DFT results

Compound; System; Method; Remark; Common logarithm of the rate in s⁻¹ per empty site for crossing the barrier from the gas at 1 Torr and 25 °C; Common logarithm of the rate in s⁻¹ per empty site for crossing the barrier from the gas at 1 Torr and 250 °C; Common logarithm of the rate in s⁻¹ per empty site for crossing the barrier from the gas at 1 Torr and 600 °C; log₁₀ of the surface reaction rate constant k (s⁻¹) from the adsorbed state at 25 °C; log₁₀ of the surface reaction rate constant k (s⁻¹) from the adsorbed state at 250 °C; log₁₀ of the surface reaction rate constant k (s⁻¹) from the adsorbed state at 600 °C
α-quartz SiO2(0001) with 9.7 geminal silanols per nm²; etch step (*O)2SiCl2 + HF(g) → (*O)SiCl2F + *OH (HF breaking the Si-O back bond), 1.44 nm² cell; transition-state theory on HSE06-D3(BJ)//r2SCAN+rVV10; r2SCAN+rVV10 missed its lab check on barriers; -18.1; -9.4; -4.6; -14.7; -3.1; 3.1